DFT results

| Compound | Space group | System | Theory | Remark | Result |
|---|---|---|---|---|---|
| hexagonal Pd2Si | P-62m | cleavage along the (10-10) plane, Fe2P structure type, 1.49 Å gap between the cut planes, mixed Pd/Si termination on one side, pure Pd on the opposite side | RPBE on rescaled r²SCAN geometries | not checked against measurements; may depend on the slab's thickness; the slab may have begun to change phase, so it may depend on the thickness | relaxed work of separation W_sep in the 1×1 surface cell (both surfaces combined) 2.36 J m⁻² |
| orthorhombic PdSi | Pnma | cleavage along the (101) plane, MnP structure, setting with c > a > b, interlayer spacing 0.85 Å at the cut, Si termination on both surfaces | r2SCAN meta-GGA | not checked against measurements | relaxed work of separation W_sep in the 1×1 surface cell (both surfaces combined) 2.68 J m⁻²; unrelaxed cleavage energy (total for both faces) 3.25 J m⁻²; peak tensile stress in unrelaxed cleavage 24.9 GPa; opening displacement at peak traction 0.6 angstrom; unrelaxed work of separation per bond broken 0.48 eV |
| cubic Cu | Fm-3m | cleavage along a (100) plane doped with Ge at Cu sites, Γ_Ge = 3.92 nm⁻² (1 per 4 primitive 2D cells), cell charge q = 0, cleaved between atomic planes spaced by 1.79 Å | r²SCAN+rVV10 on r²SCAN geometries | not checked against measurements | ideal work of separation to form two relaxed surfaces 3.57 J m⁻² |
| cubic Ir | Fm-3m | cleavage along a (111) plane doped with Zn at Ir sites, Γ_Zn = 3.91 nm⁻² (1 per 4 primitive 2D cells), cell charge q = 0, cleaved between atomic planes spaced by 2.22 Å | PBEsol on rescaled r²SCAN geometries | not checked against measurements | ideal work of separation to form two relaxed surfaces 5.11 J m⁻² |
| cubic Rh | Fm-3m | cleavage along a (111) plane doped with V at Rh sites, Γ_V = 4.0 nm⁻² (1 per 4 primitive 2D cells), cell charge q = 0, cleaved between atomic planes spaced by 2.19 Å | RPBE on rescaled r²SCAN geometries | not checked against measurements; may be of another magnetic state | ideal work of separation to form two relaxed surfaces 3.96 J m⁻² |
| Sc | P63/mmc | cleavage on the (10-10) plane, cut between atomic planes 1.92 Å apart | r²SCAN+rVV10 on r²SCAN geometries | not checked against measurements | relaxed work of separation W_sep in the 1×1 surface cell (both surfaces combined) 2.82 J m⁻²; unrelaxed cleavage energy (total for both faces) 2.93 J m⁻²; maximum traction under rigid separation (estimated at the r2SCAN peak-traction opening) 12.6 GPa |
| tetragonal O2Ti | P4_2/mnm | cleavage along the (001) plane, rutile form, two Ti–O-terminated surfaces, layer spacing at the cut 1.48 Å before cleavage | r2SCAN meta-GGA | not checked against measurements; may depend on the slab's thickness | relaxed work of separation W_sep in the 1×1 surface cell (both surfaces combined) 3.23 J m⁻² |
| hexagonal Si | P6_3/mmc | cleavage along the (0001) plane, hexagonal-diamond structure, cut between atomic planes 2.37 Å apart, reconstructed in a cell of 3.83 × 6.63 Å | r²SCAN+rVV10 on r²SCAN geometries | not checked against measurements; may depend on the slab's thickness | relaxed cleavage energy (sum over both faces, most stable structure found in r2SCAN) 3.22 J m⁻² |
| cubic CuPd | Pm-3m | cleavage along the (100) plane, cleavage between adjacent Cu and Pd planes spaced 1.49 Å apart | r²SCAN+rVV10 on r²SCAN geometries | not checked against measurements | relaxed work of separation W_sep in the 1×1 surface cell (both surfaces combined) 4.39 J m⁻²; unrelaxed cleavage energy (total for both faces) 4.44 J m⁻²; maximum traction under rigid separation (estimated at the r2SCAN peak-traction opening) 25.3 GPa |
| cubic PbSe | Fm-3m | cleavage along the (100) plane, lead and selenium in the top layer of each fracture surface, split between planes spaced 3.09 Å apart | r²SCAN+rVV10 on r²SCAN geometries | not checked against measurements | relaxed work of separation W_sep in the 1×1 surface cell (both surfaces combined) 0.744 J m⁻²; unrelaxed cleavage energy (total for both faces) 0.865 J m⁻²; maximum traction under rigid separation (estimated at the r2SCAN peak-traction opening) 5.30 GPa |
| hexagonal NTa | P-62m | cleavage along the (0001) plane, ε phase, asymmetric cut through a single atomic plane shared between the sides, N outermost on one face, Ta with N on the opposite face | PBEsol on rescaled r²SCAN geometries | not checked against measurements; may be of another magnetic state | relaxed work of separation W_sep in the 1×1 surface cell (both surfaces combined) 6.96 J m⁻² |
| hexagonal Ru | P6_3/mmc | cleavage along a (0001) plane doped with W at Ru sites, Γ_W = 3.95 nm⁻² (1 per 4 primitive 2D cells), cell charge q = 0, cleaved between atomic planes spaced by 2.13 Å | r²SCAN+rVV10 on r²SCAN geometries | not checked against measurements | ideal work of separation to form two relaxed surfaces 6.66 J m⁻² |